Calculated properties

crystal; symmetry; theory; lowest optical phonon at the zone centre (negative if imaginary) [cm⁻¹]
NbAu4; I4/m, #87; vdW-DF-cx; 86.68